DFT results

DD-PBE0 on HSE06 geometries run on 4H-silicon carbide, complex of a P-for-Si substitution and a Si monovacancy, 4H polytype, charge 0, spin 3/2, on the hexagonal site of Si and the quasi-cubic site of Si, about Cs symmetry, nucleus: C with 3 Si at 1.83 to 1.84 Å, with the most spin finished: isotropic ¹³C hyperfine coupling constant = 38.1 MHz, ¹³C anisotropic hyperfine parameter b (A∥ = a + 2b) = 19.2 MHz, integrated spin magnetization in the atom's Voronoi volume = 0.671 electrons
HSE06 run on diamond (carbon), substitutional Al dopant, charge 0, spin 1/2, about C3v symmetry, nucleus: C with 4 C at 1.53 to 1.54 Å, 3.72 Å from the atom with the most spin, mean of 3 alike finished: isotropic ¹³C hyperfine coupling constant = 3.61 MHz, ¹³C anisotropic hyperfine parameter b (A∥ = a + 2b) = 1.61 MHz, integrated spin magnetization in the atom's Voronoi volume = 0.009 electrons, spin-up minus spin-down s occupation in the atom's PAW sphere = 0.001 electrons, integrated p spin density inside the atomic PAW sphere = 0.006 electrons